## Ba4SrFeOs2O12 (space group C2/m)
HSE06, harmonic results
zero-point energy by HSE06: 54.2 meV per atom
lowest phonon among the waves that double the cell (negative if imaginary) by HSE06: 30 cm⁻¹
top of the phonon spectrum by HSE06: 831 cm⁻¹
mean force constant of Sr by HSE06: 158 N/m
mean frequency of Sr's vibrations by HSE06: 164 cm⁻¹